DFT results

At the r2SCAN-D4//ωB97X-D3(BJ) level, the gas-phase dissociative electron attachment e⁻ + ZrCp2 → ZrCp + Cp⁻ (remark: not checked against measurements; a ground state's spin is unsure) shows a thermochemical threshold energy at 0 K of 2.92 eV.

At the ωB97M-V//ωB97X-D3(BJ) level, the gas-phase dissociative ionization e⁻ + SiH3(dmae) → SiH3⁺ + dmae + 2 e⁻ (dmae: 2-dimethylaminoethoxo) (remark: not checked against measurements) shows a thermochemical threshold energy at 0 K of 12.72 eV.

According to PBE0-D3(BJ)//ωB97X-D3(BJ), the gas-phase dissociative ionization e⁻ + GeH2 → GeH + H⁺ + 2 e⁻ (remark: not checked against measurements) has a thermochemical threshold energy at 0 K of 16.45 eV.

At the PBE0-D3(BJ)//ωB97X-D3(BJ) level, the gas-phase dissociative electron attachment e⁻ + i-C3F7CN → i-C3F7⁻ + CN (parent molecule: heptafluoroisobutyronitrile) (remark: not checked against measurements) shows a thermochemical threshold energy at 0 K of 2.34 eV.

According to r2SCAN-D4//ωB97X-D3(BJ), the H⁺ + F + 2e⁻ channel in the electron ionization of gas-phase HF (remark: not checked against measurements) has a thermochemical threshold energy at 0 K of 19.29 eV.

According to r2SCAN-D4//ωB97X-D3(BJ), the dissociative (e,2e) reaction of gas-phase InBr2I leading to neutral InBr2 and the I⁺ ion (remark: not checked against measurements) has a thermochemical threshold energy at 0 K of 12.91 eV.

According to r2SCAN-D4//ωB97X-D3(BJ), the gas-phase dissociative ionization e⁻ + Hhfac → hfac⁺ (rearranged) + H + 2 e⁻ (parent molecule: hexafluoroacetylacetone (enol), hfac: the neutral radical of the hexafluoroacetylacetonato ligand) has a thermochemical threshold energy at 0 K of 14.17 eV.

At the r2SCAN-D4//ωB97X-D3(BJ) level, the gas-phase dissociative electron attachment e⁻ + AlMe2Cl → AlMe2⁻ + Cl (remark: not checked against measurements) shows a thermochemical threshold energy at 0 K of 4.48 eV.